First-principles data

Compound & Symmetry & System & Method & Calculated band-gap energy [eV] \\
\hline
(010) orthorhombic IrCo$_{5}$Al$_{6}$ surface & Cmmm, #65 & t$_{film}$ = 6.1 Å & HISS & 0.00 \\
orthorhombic ZnInNO & Pca2$_{1}$, #29 & - & HISS & 2.08 \\
(11$\bar{2}$0) trigonal BaAlSnH surface & P3m1, #156 & t$_{film}$ = 4.6 Å & mTASK & 1.04 \\
Ti3In3Al2 & P-62m & (10-10) surface, 12.8 Å film & HSE06 & 0.00 \\